Calculated properties

r²SCAN+rVV10 run on Ag3Bi8Ca4 (space group P-4m2) finished: ρλ along the worst axis = 35.1 ×10⁻¹⁶ Ω m²
r²SCAN+rVV10 run on Bi2In5Sn (space group Pbam) finished: ρλ along the worst axis = 14.6 ×10⁻¹⁶ Ω m²
r2SCAN run on ScCu6Zn6 (space group Immm) finished: ρλ along the worst axis = 13.5 ×10⁻¹⁶ Ω m²
r2SCAN run on CuGeNi4 (space group C2/m) finished: ρλ along the worst axis = 9.28 ×10⁻¹⁶ Ω m²
r2SCAN run on MoTa2W4 (space group R-3m) finished: ρλ along the worst axis = 12.9 ×10⁻¹⁶ Ω m²
r2SCAN run on NbRh4Pt4 (space group I4/mmm) finished: ρλ along the worst axis = 8.47 ×10⁻¹⁶ Ω m²
r2SCAN run on Al6Mg2Y (space group P6/mmm) finished: ρλ along the worst axis = 14.0 ×10⁻¹⁶ Ω m²
r2SCAN run on NiPdTi2 (space group Pmm2) finished: ρλ along the worst axis = 24.0 ×10⁻¹⁶ Ω m²
r2SCAN run on CuIn3Mg6 (space group P21/m) finished: ρλ along the worst axis = 19.3 ×10⁻¹⁶ Ω m²
r2SCAN run on AuSnSrZn2 (space group Imm2) finished: ρλ along the worst axis = 17.7 ×10⁻¹⁶ Ω m²
r2SCAN run on Ca2RhPt3Sb4 (space group P-4m2) finished: ρλ along the worst axis = 32.6 ×10⁻¹⁶ Ω m²
r2SCAN run on AsGeNi2Sr (space group I4mm) finished: ρλ along the worst axis = 15.0 ×10⁻¹⁶ Ω m²
r2SCAN run on CaAg3Zn2 (space group P63/mmc) finished: ρλ along the worst axis = 14.4 ×10⁻¹⁶ Ω m²
r2SCAN run on LaNi5P3 (space group Cmcm) finished: ρλ along the worst axis = 24.3 ×10⁻¹⁶ Ω m²
r²SCAN+rVV10 run on NSn2Sr2 (space group P21/m) finished: ρλ along the worst axis = 215 ×10⁻¹⁶ Ω m²
r2SCAN run on Cu2RhZn6 (space group C2/m) finished: ρλ along the worst axis = 14.0 ×10⁻¹⁶ Ω m²